Ba2HgP2 [Cmc21] / MACE-MPA-0 (machine-learned potential) / atomic volume 31.2 A^3/atom
lanthanum ruthenium iridium phosphide (LaRuIrP2) [P4/nmm], (1 0 0) facet, 8.4 Å thick film / DFT (r2SCAN) / surface formation energy 1.47 J/m^2
NbW2Mo intermetallic [Immm], (0 1 0) facet, 4.5 Å thick film / r²SCAN+SOC / surface formation energy 3.08 J/m^2
AuBS2 [P2_1] / DFT (LDA) (remark: doubtful) / conduction-band effective mass 0.60 m_e
SrPt3 intermetallic [R-3m], neutral O at an interstitial site, 36-atom supercell, Sr-rich conditions / DFT (r2SCAN) / ΔEf -0.59 eV
ordered In0.8Al0.2N (0 1 0) [Cm], 3.4 Å thick film / hybrid DFT (HSE06) (remark: doubtful: the cells may differ in a second way, such as a distortion that only some of them made, so their differences needn't come from the stated change) / ionization potential (IP) 5.63 eV
AlBN2 [P3m1] / DFT (PBEsol) / static dielectric constant κ 10.3
TaRu2Fe [Fm-3m], (110) surface, 6.5 Å film / vdW-DF2 / near-Fermi-level density of states (DOS, window half-width ≈ 0.2 eV) 1.095 states/eV per atom / spin polarization near EF -15.00 % / largest single-site spin moment (m_max) 2.990 μ_B
Fe2Ca2Ge2N (0 1 0) [C2/m], 5.9 Å thick film / DFT (PBEsol) / surface formation energy 1.67 J/m^2
rubidium copper telluride (RbCuTe3) [C2/c], Zn incorporated on the Cu sublattice, 1/6 substitution / DFT (r2SCAN) / substitution energy -0.46 eV
ordered CsRb2Au3Sb1.5As0.5 [Pm] / DFT (r2SCAN) (remark: doubtful) / reciprocal of the direction-averaged inverse hole effective mass 0.514 m_e
TaW2MoP4 [P-6m2], (11-20) surface, 4.8 Å film / SevenNet-l3i5 (machine-learned potential) / surface formation energy 1.97 J/m^2